Calculated properties

| compound | symmetry | system | theory | remark | result |
|---|---|---|---|---|---|
| tetragonal TiMoSn | I4/mmm | - | LDA | - | average DOS within approximately ±0.4 eV of the Fermi level 0.806 states/eV per atom |
| NiTi2O5 | Cmcm | P substituting for O (next to 1 Ni and 3 Ti), 1 in 30 | r2SCAN | - | lattice parameter a 3.873 Å; unit-cell parameter b 9.584 Å; c lattice constant 9.891 Å; ⟨d⟩ from the doped site to its 4 NNs 2.341 Å; ΔV/V (per-atom volumes) 2.236 % |
| tetragonal Y₅Bi₄S (110) surface | I4/m | film 20.4 angstroms in thickness | r2SCAN | - | work function Φ 3.8 eV |
| orthorhombic AuAg₂In₂ | Fmm2 | - | r2SCAN | - | lattice parameter a 5.205 Å; unit-cell parameter b 5.231 Å; c lattice constant 14.71 Å; crystal density 10.65 g/cc; mean nearest-neighbour distance 2.820 Å; average distance from In to its 10 nearest neighbors 3.031 Å |
| monoclinic Sc₄SbTeSeS | P2/m | - | PET-MAD-S 1.6 (machine-learned potential) | - | polycrystalline transverse sound velocity 2.943 km/s; Debye temperature derived from elastic moduli 347.3 K |
| cubic HfCrFeAl | F4̄3m | - | LDA | - | net magnetization 0.7 μ_B/atom |
| Co2Pd3Ni3 | Cm | Ag substituting for Pd (next to 2 Co, 5 Ni and 5 Pd), 1 in 9 | HSE06 | - | ΔE_sub 0.7 eV |
| trigonal Sc₃CoAl₃Sn₂ | P31m | - | optB88-vdW | - | average DOS within approximately ±0.4 eV of the Fermi level 0.475 states/eV per atom |
| monoclinic PbSnSSe | Pm | nanosheet, 2 monolayers | HSE06 | - | computed band-gap energy 0.4 eV |
| Pd9Ag2Sn | P4/mmm | neutral Pd vacancy (site 3 of 4), 24-atom cell | r2SCAN | - | average DOS within approximately ±0.4 eV of the Fermi level 0.784 states/eV per atom |
| orthorhombic BiAsSe | Pnma | Te_As, 1 of 8 replaced | MS1 | doubtful: it includes the strain energy of another functional's geometry | ΔE_sub 0.1 eV |
| rhombohedral Ba₂La₂ZnW₂O₁₂ | R3̄ | Laᵢ×, 38-atom supercell | r2SCAN | - | greatest distance moved by any host atom 0.633 Å |
| tetragonal W₂IrPt | P4/mmm | - | r2SCAN | - | V/N 15 Å^3/atom |
| trigonal Hf₆NiTe₂ | P31m | Br_Te, 1 of 6 replaced | optB88-vdW | - | average DOS within approximately ±0.4 eV of the Fermi level 0.681 states/eV per atom |
| trigonal Sn₃Ge₇Si₂ | P3m1 | Ge_Sn× (next to 1 Si and 3 Sn), 36-atom host supercell, chemical potentials taken from the elemental phases | PBEsol | - | formation energy E_f -0.3 eV |
| tetragonal Hf₂PdNi₃Al₂ | P4̄m2 | Al_Hf×, 32-atom host supercell, chemical potentials taken from the elemental phases | PBEsol | - | formation energy E_f 0.4 eV |